Calculated properties

[vdW-DF2] H₂O adsorbed on the bare (110) facet of Nb, coverage 0.81 per nm², intact (remark: at best metastable, as a reacted form is lower in r2SCAN+rVV10): length of the shortest adsorbate-to-surface O-Nb bond = 2.57 Å